SevenNet-l3i5 (machine-learned potential) predicts that the Nb-Mn-Co compound NbMn8Co3 in P3m1, #156 has a volume of 11.7 Å3/atom. r2SCAN meta-GGA gives the Au-In compound Au3In2 in Fddd, #70 a mean density of states in a window of roughly ±0.2 eV centred on E_F of 0.290 states/eV per atom. optB88-vdW predicts that YGa3 in I4/mmm has a mean density of states in a window of roughly ±0.4 eV centred on E_F of 0.500 states/eV per atom. DFT (PBEsol) predicts that the Pt-Zn compound PtZn in Pmmn, #59 has a formation enthalpy of -0.43 eV atom⁻¹. HSEsol predicts that the Ag-Au-Ni-Sn compound AgAuNiSn in P3m1, #156 (at a pressure of 5 GPa) has a theoretical VBM–CBM gap of 0.00 eV. SevenNet-0 (machine-learned potential) predicts that the Mg-Rh-Cu-Ag compound Mg4RhCu2Ag in R-3m, #166 has a stiffness matrix element C44 of 17.30 GPa, a Poisson's ratio ν_H in the Hill approximation of 0.385, a v_L (polycrystal) of 4.295 km/s, a transverse acoustic velocity v_T in polycrystalline form of 1.861 km/s and an elastic Debye temperature θ_D of 247.6 K. DFT (PBEsol) predicts that ordered In0.75Ga0.25P0.5Sb0.5 in Pm, #6 has a volume of 28.4 Å3/atom. DFT (PBEsol) predicts that titanium oxide (TiO2) in P6_3/mmc, #194 has a median photon energy hν for optical transitions of 6.013 eV. ωB97X predicts that ordered Hf0.5Zr0.5SiC2 in P3m1, #156 has a theoretical VBM–CBM gap of 5.86 eV. r2SCAN meta-GGA gives the Ba-Ru-Au compound Ba2RuAu in R3m, #160 a mean density of states in a window of roughly ±0.2 eV centred on E_F of 0.691 states/eV per atom. DFT (PBEsol) predicts that the Au-Cu compound Au2Cu in Fmmm, #69 (I4/mmm ordering) has an optical extinction coefficient at a wavelength of 589 nm of 3.082 and an optical extinction coefficient at a wavelength of 193 nm of 1.523. DFT-LDA gives TaPd7 in Fm-3m a mean density of states in a window of roughly ±0.2 eV centred on E_F of 0.788 states/eV per atom.